First-principles data

| compound | space group | functional | remark | top zone-centre optical mode [cm-1] |
|---|---|---|---|---|
| GaN₆Sc₅ | #12 | PBE | without LO-TO splitting | 635 |
| FeNi₄Pt₂ | #166 | EAM (force field) | without LO-TO splitting | 304 |